Calculated properties

1. LaPt4Au8 (space group I4/mmm, no. 139), Ag_Pt defect, doped with 25% silver: HSE03 density of states within about 0.4 eV of the Fermi level 0.273 states/eV per atom
2. Ta2Pt2Se5Te3 (space group P3m1): r2SCAN+D3(BJ) density of states within about 0.4 eV of the Fermi level 0.395 states/eV per atom
3. Au15AgIn4 (space group P4/mmm, no. 123): AM05 density of states within about 0.4 eV of the Fermi level 0.323 states/eV per atom
4. Ta3Nb4Mo (space group Im-3m): DFT-LDA density of states within about 0.4 eV of the Fermi level 1.283 states/eV per atom
5. Co2Al5 (space group P63/mmc, no. 194), Ru_Al defect (next to 6 Al and 6 Co), on 1 of 20 sublattice sites: r2SCAN+rVV10 density of states within about 0.4 eV of the Fermi level 0.455 states/eV per atom
6. LaAuAs (space group P63/mmc): HSE06 hybrid DFT density of states within about 0.4 eV of the Fermi level 0.531 states/eV per atom
7. L12 NbRu3: MS-PBEl density of states within about 0.4 eV of the Fermi level 1.051 states/eV per atom
8. VW2 (space group I4/mmm): DFT (PBEsol) density of states within about 0.4 eV of the Fermi level 0.508 states/eV per atom
9. Mg14NbCu (space group P-6m2, no. 187), neutral H_i defect, 48-atom simulation cell: AM05 density of states within about 0.4 eV of the Fermi level 0.469 states/eV per atom
10. ordered Ba0.5Ca0.5Au (space group Fm-3m, no. 225), neutral Au_Ca defect, 32-atom simulation cell: r2SCAN meta-GGA density of states within about 0.4 eV of the Fermi level 0.589 states/eV per atom
11. Pt3In2 (space group P63/mmc), Rh substituting for Pt, 1 in 24: DFT (PBEsol) density of states within about 0.4 eV of the Fermi level 0.292 states/eV per atom
12. V7Ge (space group Pm-3, no. 200), In_Ge defect, on 1 of 4 sublattice sites: DFT (PBEsol) density of states within about 0.4 eV of the Fermi level 1.068 states/eV per atom